* rhombohedral Fe-Cl boracite, at 300 K: r²SCAN+U lattice thermal conductivity (a) 9.4 W/(m K), lattice thermal conductivity (b) 9.4 W/(m K), lattice thermal conductivity (c) 11 W/(m K)
* Ti₅Te₄ (space group I4/m), at 300 K: r2SCAN (remark: These force constants put the top of the spectrum at 262 cm⁻¹, where frozen waves give 276, so the fit is doubtful) lattice thermal conductivity 2.8 W/(m K), isotopically pure lattice thermal conductivity 2.9 W/(m K), lattice thermal conductivity in 100 nm grains 2.0 W/(m K), lattice thermal diffusivity 1.7 mm²/s, isochoric heat capacity 1.69 MJ/(m³ K), heat capacity weighted anharmonic linewidth percent of frequency 2.2